Simulation summary

Compound & Case & Theory & Remark & Result \\
\hline
hydroxylated monoclinic ZrO$_{2}$($\bar{1}$11) at 2.3 terminal OH nm⁻², 2.3 bridging OH nm⁻² and 2.3 H$_{2}$O nm⁻² & etch step *Zr + *OH + HF(g) + HF(g) → *Zr-F + HF(g) + H2O(g) (HF turning OH into H2O, with a second HF as the proton's relay), 1.33 nm² surface cell & r2SCAN+rVV10 & - & highest occupied level of the slab relative to the vacuum level before reaction -6.65 eV; vacuum-referenced lowest unoccupied eigenvalue of the slab prior to the step -2.17 eV; highest occupied eigenvalue of the reacted slab, referenced to the vacuum level, with no gas-phase products present -6.77 eV; lowest unoccupied energy level of the slab relative to vacuum after the reaction step and removal of any gaseous product -2.30 eV \\
(2×1)-reconstructed Ge(100) surface with each dimer atom capped by a single F & etch step (*Ge)2GeF2 + HCl(g) → (*Ge)GeClF2 + *GeH (HCl breaking the Ge-Ge back bond; once the site has reacted with 1 F2), 1.28 nm² surface cell & RPBE//r2SCAN+rVV10 & r2SCAN+rVV10 missed its lab check on barriers & activation energy from the adsorbed state 1.52 eV; transition-state energy relative to the separated reactants 1.81 eV; reverse activation barrier 1.32 eV; overall energy barrier (largest rise from any state to a later one) 1.81 eV \\